Calculated properties

With LDA, we obtain for the (100) surface of Na2TlPS4 (space group I-42m) (7.0 Å film) a calculated E$_g$^dir of 2.353 eV.

With HSE06+D3, we obtain for triclinic Sn$_2$SiGeS$_4$Se$_4$ (space group #1) an electron effective mass of 0.49 m_0.